Simulation summary

With r²SCAN, we obtain for RhTi5 (C2/m) a mean first-shell distance at the Ti site of 2.938 angstrom.